First-principles data

* MoN (space group Pnma), C migration by the interstitial mechanism, at rest C takes a site of N and pushes that atom out: r²SCAN+rVV10 on rescaled r²SCAN geometries (remark: not checked against measurements; a lower path may have been missed; reaching this path from the most stable site may cost more) classical (100) in-plane migration barrier (no ZPE) 3.23 eV, migration energy Em within the (100) plane including r2SCAN ZPE 3.21 eV